| Compound | Space group | Case | Method | Remark | Mean nearest-neighbour distance [Å] | Film thickness measured between the outermost atomic centers [Å] | Shortest interatomic distance d_min [Å] |
|---|---|---|---|---|---|---|---|
| Pb2HgO2Cl2 | No. 12 | (110) face, 7.3 Å thick | r²SCAN | - | 2.308 | 8.228 | 2.008 |
| IrNi5 | No. 38 | (010) face, 3.8 Å thick | r²SCAN | - | 2.345 | 2.583 | 2.250 |
| La3Co2Ga3 | No. 12 | (010) face, 6.5 Å thick | r²SCAN | - | 2.460 | 5.029 | 2.193 |
| PtAg2Cu3 | No. 160 | (11-20) face, 6.8 Å thick | r²SCAN | - | 2.528 | 5.744 | 2.387 |
| Cu2Ge3O8 | No. 12 | (100) face, 14.4 Å thick | HSE06 | not the ground state | 1.874 | 12.50 | 1.824 |
| FrPbBi | No. 44 | (100) face, 10.3 Å thick | HSE06 | - | 3.428 | 10.01 | 2.998 |
| Ir2CuO6 | No. 136 | (100) face, 4.5 Å thick | r²SCAN | - | 1.880 | 4.235 | 1.829 |
| Mg4ScSe5 | I4/mmm | (100) surface, 5.8 Å film | r²SCAN | - | 2.661 | 3.928 | 2.588 |
| MgCu2SnSe4 | No. 31 | (010) face, 14.0 Å thick | r²SCAN | - | 2.430 | 11.94 | 2.341 |
| Ba2PtAl | No. 160 | (11-20) face, 8.9 Å thick | r²SCAN | - | 2.821 | 6.988 | 2.441 |
| Cu2HgSnS4 | No. 31 | (010) face, 13.4 Å thick | r²SCAN | - | 2.325 | 11.64 | 2.240 |
| K2NiF6 | Fm-3m | (111) surface, 14.0 Å film | HSE06 | - | 2.013 | 11.53 | 1.764 |